DFT results

PBEsol ΔSCF on r²SCAN+rVV10 geometries predicts that a surface N atom (bonded to 2 Si, and to Si of the adsorbate; 0.2 Å below the adsorbate-free surface's top heavy atom) beside intact adsorbed SiCl4 on adsorbate-free β-Si3N4(0001) (adsorbed at a surface density of 0.67 × 10¹⁴ per cm²) (remark: its lab check passed, but had no case like this; the surface is metastable, as it has a lower form; at best metastable, as a reacted form is lower) has a binding energy Eb of the nitrogen 1s level with respect to the vacuum level of the surface without adsorbates (calibrated to one measured line) of 403.86 eV and a ΔBE(N 1s) vs. the substrate peak of 1.04 eV.

PBEsol ΔSCF on r²SCAN+rVV10 geometries gives an N atom (in Cl2H2HfN; bonded to 2 H and Hf; accepting an H bond from O) of the adsorbed product of the step O-HfCl3* + NH3 → O-HfCl2(NH2)* + HCl (earlier: HfCl4 binds at O-H and loses Cl as HCl) on (101) surface of α-cristobalite SiO2 with a single-silanol density of 4.9 nm⁻² (adsorbed at a surface density of 0.61 × 10¹⁴ per cm²) (remark: its lab check passed, but had no case like this; the product may have lower forms) a binding energy Eb of the nitrogen 1s level with respect to the vacuum level of the surface without adsorbates (calibrated to one measured line) of 403.94 eV.